Calculated properties

Calculations on interstitial Cr in CaF2 (Fm-3m) with DFT-r2SCAN (remark: a lower state may be missing) yield a number of unpaired electrons (q = +4) of 2, a number of unpaired electrons (q = +3) of 3, a number of unpaired electrons (q = +2) of 4, a number of unpaired electrons (q = +1) of 5, a number of unpaired electrons (q = -1) of 5 and a number of unpaired electrons (q = -3) of 3.

With r²SCAN+rVV10, we obtain for a Sb-on-Cd substitution in Mg3CdTe4 (magnesium cadmium telluride) (P-43m, No. 215) (an ordered alloy) a number of unpaired electrons (q = +2) of 1, a number of unpaired electrons (q = +1) of 0.0, a number of unpaired electrons (q = 0) of 1, a number of unpaired electrons (q = -1) of 0.0, an on-site magnetic moment of Sb in the +2 charge state, integrated over the PAW sphere of 0.06 Bohr magnetons and an on-site magnetic moment of Sb in the 0 charge state, integrated over the PAW sphere of 0.29 Bohr magnetons.

Calculations on a Ce-on-Al substitution in yttrium aluminum garnet (YAG) (on the 16a site with 6 O neighbours at a mean 1.92 Å) with DFT-r2SCAN yield a number of unpaired electrons (q = +1) of 0.0, a number of unpaired electrons (q = 0) of 1 and an on-site magnetic moment of Ce in the 0 charge state, integrated over the PAW sphere of 0.90 Bohr magnetons.

Calculations on interstitial Pt in MgAl2O4 spinel (Fd-3m) with DFT-r2SCAN (remark: the spin is unsure; a lower state may be missing; the guest may have taken a host atom's site) yield a number of unpaired electrons (q = +4) of 0.0 and a number of unpaired electrons (q = -2) of 0.0.

With DFT-r2SCAN, we obtain for a Sc-on-Si substitution in zinc blende GeSi (remark: a lower state may be missing) a number of unpaired electrons (q = 0) of 1 and a number of unpaired electrons (q = -1) of 0.0.

With DFT-r2SCAN, we obtain for a vanadium-on-In substitution in InAlP2 (indium aluminum phosphide) (P-4m2, No. 115) a number of unpaired electrons (q = +1) of 1, a number of unpaired electrons (q = 0) of 2, a number of unpaired electrons (q = -1) of 3, an on-site magnetic moment of V in the +1 charge state, integrated over the PAW sphere of 1.21 Bohr magnetons, an on-site magnetic moment of V in the 0 charge state, integrated over the PAW sphere of 1.87 Bohr magnetons and an on-site magnetic moment of V in the -1 charge state, integrated over the PAW sphere of 2.33 Bohr magnetons.

With DFT-r2SCAN, we obtain for a Sr-on-Zr substitution in HZO (HfZrO4) (Cmmm, No. 65) a number of unpaired electrons (q = 0) of 0.0, a number of unpaired electrons (q = -1) of 1 and a number of unpaired electrons (q = -2) of 0.0.

Calculations on Pt in an interstitial position in corundum-type gallium oxide with DFT-r2SCAN (remark: the spin is unsure; a lower state may be missing) yield a number of unpaired electrons (q = +3) of 1, a number of unpaired electrons (q = +2) of 0.0, a number of unpaired electrons (q = 0) of 0.0 and an on-site magnetic moment of Pt in the +3 charge state, integrated over the PAW sphere of 0.54 Bohr magnetons.

With DFT-r2SCAN, we obtain for Ba on Sc's site in cubic Sc2O3 (Ia-3) (on the 8a site with 6 O neighbours at a mean 2.12 Å) a number of unpaired electrons (q = +1) of 0.0, a number of unpaired electrons (q = 0) of 1 and a number of unpaired electrons (q = -1) of 0.0.

With DFT-r2SCAN, we obtain for O in an interstitial position in Zn4SeS3 (P-43m, No. 215) (an ordered alloy) (remark: the spin is unsure; a lower state may be missing) a number of unpaired electrons (q = +1) of 1, a number of unpaired electrons (q = 0) of 0.0, a number of unpaired electrons (q = -2) of 0.0 and an on-site magnetic moment of O in the +1 charge state, integrated over the PAW sphere of 0.16 Bohr magnetons.

With DFT-r2SCAN, we obtain for W in an interstitial position in MgZn7Se8 (magnesium zinc selenide) (F-43m, No. 216) (an ordered alloy) (remark: the spin is unsure; a lower state may be missing) a number of unpaired electrons (q = +3) of 3, a number of unpaired electrons (q = +2) of 2, a number of unpaired electrons (q = +1) of 1, a number of unpaired electrons (q = 0) of 0.0, an on-site magnetic moment of W in the +3 charge state, integrated over the PAW sphere of 2.35 Bohr magnetons and an on-site magnetic moment of W in the +2 charge state, integrated over the PAW sphere of 1.59 Bohr magnetons.

Calculations on a Ta-on-Mg substitution in MgZn3Se4 (magnesium zinc selenide) (P-43m, No. 215) (an ordered alloy) with DFT-r2SCAN (remark: the spin is unsure) yield a number of unpaired electrons (q = +3) of 0.0, a number of unpaired electrons (q = +2) of 1, a number of unpaired electrons (q = +1) of 2, an on-site magnetic moment of Ta in the +2 charge state, integrated over the PAW sphere of 0.68 Bohr magnetons and an on-site magnetic moment of Ta in the +1 charge state, integrated over the PAW sphere of 1.29 Bohr magnetons.

Calculations on a Mn-on-Al substitution in zinc blende aluminum phosphide with DFT-r2SCAN yield a number of unpaired electrons (q = +1) of 3, a number of unpaired electrons (q = 0) of 4, a number of unpaired electrons (q = -1) of 5, an on-site magnetic moment of Mn in the +1 charge state, integrated over the PAW sphere of 3.51 Bohr magnetons, an on-site magnetic moment of Mn in the 0 charge state, integrated over the PAW sphere of 3.88 Bohr magnetons and an on-site magnetic moment of Mn in the -1 charge state, integrated over the PAW sphere of 4.18 Bohr magnetons.

Calculations on C on Sb's site in BiSbTe3 (P2/m) (an ordered alloy) with r²SCAN+rVV10 yield a number of unpaired electrons (q = +1) of 0.0, a number of unpaired electrons (q = 0) of 1, a number of unpaired electrons (q = -1) of 0.0 and an on-site magnetic moment of C in the 0 charge state, integrated over the PAW sphere of 0.24 Bohr magnetons.

Calculations on a Mo-on-Hf substitution in CdI2-type hafnium disulfide with r²SCAN+rVV10 (remark: the spin is unsure) yield a number of unpaired electrons (q = +2) of 0.0, a number of unpaired electrons (q = +1) of 1 and a number of unpaired electrons (q = 0) of 2.

With DFT-r2SCAN, we obtain for a Ni-on-Al substitution in InAl3P4 (indium aluminum phosphide) (P-43m, No. 215) (an ordered alloy) a number of unpaired electrons (q = +2) of 1, a number of unpaired electrons (q = 0) of 3, a number of unpaired electrons (q = -1) of 2, a number of unpaired electrons (q = -2) of 1, an on-site magnetic moment of Ni in the +2 charge state, integrated over the PAW sphere of 0.40 Bohr magnetons and an on-site magnetic moment of Ni in the 0 charge state, integrated over the PAW sphere of 1.33 Bohr magnetons.

With r²SCAN+rVV10, we obtain for a K-on-Mo substitution in 3R-molybdenum disulfide (R3m, No. 160) (remark: the spin is unsure) a number of unpaired electrons (q = 0) of 1, a number of unpaired electrons (q = -2) of 1, a number of unpaired electrons (q = -3) of 0.0, an on-site magnetic moment of K in the 0 charge state, integrated over the PAW sphere of 0.01 Bohr magnetons and an on-site magnetic moment of K in the -2 charge state, integrated over the PAW sphere of 0.02 Bohr magnetons.

Calculations on a C-on-O substitution in zircon-type ZrSiO4 with DFT-r2SCAN (remark: the spin is unsure) yield a number of unpaired electrons (q = +6) of 0.0, a number of unpaired electrons (q = +4) of 0.0, a number of unpaired electrons (q = +2) of 0.0, a number of unpaired electrons (q = +1) of 1, a number of unpaired electrons (q = 0) of 2 and a number of unpaired electrons (q = -1) of 1.

With DFT-r2SCAN, we obtain for a Fe-on-Pb substitution in orthorhombic lead zirconate (on the 4g site with 4 O neighbours at a mean 2.50 Å) a number of unpaired electrons (q = +3) of 3, a number of unpaired electrons (q = +2) of 4, a number of unpaired electrons (q = +1) of 3, a number of unpaired electrons (q = 0) of 4, a number of unpaired electrons (q = -1) of 3 and a number of unpaired electrons (q = -2) of 2.

With DFT-r2SCAN, we obtain for interstitial Pd in GaAl3P4 (P-43m) (an ordered alloy) (remark: the spin is unsure; a lower state may be missing) a number of unpaired electrons (q = +1) of 1, a number of unpaired electrons (q = 0) of 0.0 and an on-site magnetic moment of Pd in the +1 charge state, integrated over the PAW sphere of 0.37 Bohr magnetons.

Calculations on Ag on Al's site in Al7BN8 (Cm) (an ordered alloy, on the 4b site with 4 N neighbours at a mean 1.90 Å) with DFT-r2SCAN (remark: the spin is unsure) yield a number of unpaired electrons (q = +3) of 1, a number of unpaired electrons (q = +2) of 0.0, a number of unpaired electrons (q = -1) of 1, a number of unpaired electrons (q = -2) of 0.0 and an on-site magnetic moment of Ag in the +3 charge state, integrated over the PAW sphere of 0.18 Bohr magnetons.

Calculations on a Cd-on-Li substitution in LiNbO3-type lithium tantalate with DFT-r2SCAN yield a number of unpaired electrons (q = +1) of 0.0 and a number of unpaired electrons (q = 0) of 1.

With r²SCAN+rVV10, we obtain for interstitial Mn in zinc-blende GaSb (F-43m) (remark: a lower state may be missing) a number of unpaired electrons (q = +2) of 5 and a number of unpaired electrons (q = +1) of 4.

Calculations on a Ni-on-Ga substitution in luzonite-type Ga3AlAs4 (an ordered alloy) with DFT-r2SCAN yield a number of unpaired electrons (q = 0) of 3, a number of unpaired electrons (q = -1) of 2, a number of unpaired electrons (q = -2) of 1, an on-site magnetic moment of Ni in the 0 charge state, integrated over the PAW sphere of 1.30 Bohr magnetons, an on-site magnetic moment of Ni in the -1 charge state, integrated over the PAW sphere of 1.21 Bohr magnetons and an on-site magnetic moment of Ni in the -2 charge state, integrated over the PAW sphere of 0.75 Bohr magnetons.

Calculations on a Co-on-Ge substitution in Ge4Se3S (P-1, No. 2) (an ordered alloy, on the 2i site with 1 S + 2 Se neighbours at a mean 2.53 Å) with r²SCAN+rVV10 yield a number of unpaired electrons (q = 0) of 3, a number of unpaired electrons (q = -1) of 2, an on-site magnetic moment of Co in the 0 charge state, integrated over the PAW sphere of 2.37 Bohr magnetons and an on-site magnetic moment of Co in the -1 charge state, integrated over the PAW sphere of 1.83 Bohr magnetons.

Calculations on interstitial K in FeSi-type RuSi (P213) with DFT-r2SCAN (remark: a lower state may be missing; the guest may have taken a host atom's site) yield a number of unpaired electrons (q = +1) of 0.0, a number of unpaired electrons (q = 0) of 1 and an on-site magnetic moment of K in the 0 charge state, integrated over the PAW sphere of 0.01 Bohr magnetons.